RPBE run on a single Mo adatom on one layer of pseudomorphic Co on Cu(111) (remark: the same calculation in r2SCAN+rVV10 missed its lab check on metal adatoms; the added element's arrangement is assumed) finished: adsorption energy from the free atom (negative if bound) = -4.230 eV
PBEsol run on single Ru adatom on a pseudomorphic Rh overlayer two atomic layers thick on Ru(0001) (remark: the same calculation in r2SCAN+rVV10 missed its lab check on metal adatoms; functionals disagree on its spin; the added element's arrangement is assumed) finished: adsorption energy from the free atom (negative if bound) = -5.822 eV